r2SCAN meta-GGA run on Al2YLaO6 (space group I-42m), -3% strain applied along the [001] axis (remark: doubtful) finished: hole effective mass mh* harmonically averaged over directions = 1.983 mₑ
r2SCAN meta-GGA run on Ga2Sc2YN5 (space group Imm2), -0.8% strain applied along the [001] axis finished: conduction-band effective mass = 0.36 mₑ
DFT (PBEsol) run on In2GaSb2Bi (space group Imm2), -1.5% uniaxial strain along [001] finished: energy relative to the unstrained structure = 0.873 meV/atom, uniaxial stress (tension positive) = -0.498 GPa
r2SCAN meta-GGA run on Bi3Au (space group Fm-3m) finished: formation energy per atom = 0.26 eV/atom